According to PBE, PtLiAu2 (space group P2/m) has a density of electronic states g(E) within roughly 0.4 eV on either side of the Fermi level of 0.373 states/eV per atom.
At the r2SCAN level, rhombohedral Pd4S5Se3 (space group R3) ((10-10)-plane biaxial strain: +3%) (remark: doubtful: the average over energy may be far from the value at the Fermi level itself, and can even change the other way) shows a density of electronic states g(E) within roughly 0.4 eV on either side of the Fermi level of 0.537 states/eV per atom.
At the PBEsol level, monoclinic IrNi2PtSi4 (space group Pm) shows a density of electronic states g(E) within roughly 0.2 eV on either side of the Fermi level of 0.266 states/eV per atom.
At the MACE-MPA-0 (machine-learned potential) level, tetragonal Cu3VO4 (copper(I) orthovanadate) (space group I-42m) ([100] axis strained by +3%, remaining dimensions unchanged) shows a strain energy of 4.870 meV per atom and a uniaxial stress (tension positive) of 4.147 GPa.